First-principles data

Q: What does OFR2 give for a slab cut parallel to the (001) plane of ZnInGa (about 12 Å thick, orientation given in the ordered crystal's axes, with aluminum in place of the outermost gallium)?
A: The calculated E_g is 0.00 eV.

Q: What does HSE06 hybrid DFT give for a (001) film of Zr3Au2Zn4 (about 14 Å thick ({10-11} on the underlying hexagonal axes))?
A: The calculated E_g is 0.00 eV.

Task: estimate the BLYP result for YPdAs2 (P4/nmm).
Answer: calculated E_g 0.00 eV

Task: estimate the r2SCAN meta-GGA result for a slab cut parallel to the (100) plane of Th2NSbO (approximately 10 Å thick).
Answer: calculated E_g 0.00 eV

Q: What does r²SCAN+SOC give for cubic dizirconium carbide?
A: The calculated E_g is 0.00 eV.

Q: What does vdW-DF give for Sr2CdAl7 (P-4m2)?
A: The calculated E_g is 0.00 eV.

Task: estimate the r2SCAN meta-GGA result for the (101) surface of NbPd (P4/mmm) (13.8 Å thick).
Answer: calculated E_g 0.00 eV

Q: What does vdW-DF give for Cr5Ir4 (I4/mmm)?
A: The calculated E_g is 0.00 eV.

Q: What does DFT-LDA give for the (100) surface of AgCuIn2Te4 (I-42m) (6.3 Å thick)?
A: The calculated E_g is 0.47 eV.

Q: What does r²SCAN+D3(BJ)-ATM give for SrGaAlSe4 (P4/nbm)?
A: The calculated E_g is 2.28 eV.

Task: estimate the HISS+SOC result for the (110) surface of AuBi (Fm-3m) (6.2 Å thick).
Answer: calculated E_g 0.00 eV

Q: What does HISS give for the (0001) surface of Mg2Sc3Pd4 (P-3m1) (8.7 Å film)?
A: The calculated E_g is 0.00 eV.